Computed values

## amorphous SiO2 surface with an OH density of 4.1 nm⁻², reaction O-[C3H9Si]* + Mo(MeCp)(CO)2(NO) → O-Mo(CO)2(NO)* + [C3H9Si]MeCp (Mo(MeCp)(CO)2(NO) = dicarbonyl(methylcyclopentadienyl)(nitrosyl)molybdenum) at a full inhibitor layer of (dimethylamino)trimethylsilane (bound by SiMe3(NMe2) + H* → SiC3H9* + C2H7N; 2.8 per nm²), 1.45 nm² supercell
optB88-vdW//r²SCAN+rVV10 results
remark: not checked against measurements; from a constrained structure, not a true saddle; one patch of a glass that a learned potential made; the slab has a lower form
transition-state energy referenced to the reactants at infinite separation: 3.44 eV
ETS − EIS, with the adsorbed state as initial state (IS): 4.21 eV

## monoclinic HfO2(-111) hydroxylated to 2.3 OH/nm² at terminal sites and 2.3 OH/nm² at bridging sites, full inhibitor layer of aniline (bound by aniline + OH* → C6H6N* + H2O), 1.31 nm² surface unit cell, packing density 4.6 molecules/nm²
r²SCAN+rVV10 results
remark: the full layer is unfavourable at 200 °C and 100 Pa
largest opening diameter after removal of the most weakly bound molecule: 1.9 Å
fractional surface coverage by the molecules' van der Waals spheres: 0.99
diameter of the largest gap in the layer: 0.2 Å
average adsorbate height above the surface (to the top atom of each molecule): 4.6 Å

## pristine TiN(100), reaction C4H7O2* + H2 → nPrCOOH + H* at a full inhibitor layer of butanoic acid (bound by nPrCOOH → C4H7O2* + ½ H2; 5.6 per nm²), 1.78 nm² slab cell, gas phase at 10 Pa
transition-state theory on r²SCAN+rVV10 results
remark: this method missed its lab check on layers' densities and losses; other bonds change too
Arrhenius activation energy of the reaction from the adsorbed state at 250 °C: 2.58 eV
log10(A / s⁻¹) for the reaction from the adsorbed state at 250 °C: 10.0
log10[k(250 °C)/s⁻¹] for the adsorbed precursor state reacting: -14.9
common logarithm of the rate coefficient for the reverse process (per second) at 250 °C: 3.7
Ea,des of the gaseous product at 250 °C (Arrhenius): 1.42 eV
log10 of the product desorption prefactor in s⁻¹ (250 °C): 19.4

## bare W(110), reaction Ru(acac)3 → Ru(acac)2* + acac* (Ru(acac)3 = tris(acetylacetonato)ruthenium), 1.48 nm² cell
r²SCAN+rVV10 results
remark: a structure isn't fully relaxed
transition-state Bader charge of the reacting Ru atom: 0.68 e

## amorphous Si3N4 with 4.3 NH2 and 4.3 NH per nm², tetrakis(dimethylamido)hafnium adsorbed on a full inhibitor layer of 1,2-ethanedithiol (bound by ethanedithiol + NH2* → C2H5S2* + NH3; 3.4 per nm²), less one molecule per cell,, 1.16 nm² cell
HSE06-D3(BJ)//r²SCAN+rVV10 results
remark: not checked against measurements; one patch of a glass that a learned potential made; the reference layer relaxed to a lower form; the slab has a lower form
energy change on adsorption of the intact molecule (negative if bound): -1.03 eV

## clean Cu(111) surface, TiI4 adsorbed on a full inhibitor layer of butanethiol (bound by BuSH → C4H9S* + ½ H2; 6.1 per nm²), 1.48 nm² slab cell, gas phase at 10 Pa
transition-state theory on rev-vdW-DF2//r²SCAN+rVV10 results
remark: not checked against measurements; with estimated vibrations
log₁₀ of the equilibrium fractional surface coverage of the undissociated molecule at 400 °C, reactions excluded: -10.3

## clean Mo(110) surface, reaction Si(OH)(OtBu)3 → Si(OtBu)3* + OH* (Si(OH)(OtBu)3 = tris(tert-butoxy)(hydroxy)silane) at a full inhibitor layer of aniline (bound by aniline → C6H6N* + ½ H2; 2.6 per nm²), 1.54 nm² slab cell, gas phase at 10 Pa
transition-state theory on rev-vdW-DF2//r²SCAN+rVV10 results
remark: not checked against measurements; a product has no bond to the surface, and might desorb; an unconfirmed saddle; other bonds change too; the inhibitors move aside, over an unknown barrier; with estimated vibrations
log10 of the site-normalised net rate (s⁻¹) at 150 °C, parallel reactions not considered: -31.4
log10 of the site-normalised net rate (s⁻¹) at 250 °C, parallel reactions not considered: -26.1
log10 of the site-normalised net rate (s⁻¹) at 350 °C, parallel reactions not considered: -22.5

## clean Ru(0001) surface, reaction [C2H4S2]H* + Hf(NMe2)4 → [C2H4S2]Hf(NMe2)3* + HNMe2 (Hf(NMe2)4 = tetrakis(dimethylamido)hafnium) at a full inhibitor layer of 1,2-ethanedithiol (bound by ethanedithiol → C2H5S2* + ½ H2; 3.2 per nm²), 1.57 nm² supercell
r²SCAN+rVV10 results
transition-state Bader charge of the reacting Hf atom: 2.40 e